DFT results

Fe6RhPt5 (space group Immm, #71) by r²SCAN -> magnetisation μ0M 1.54 T, spin polarisation at the Fermi level -61 %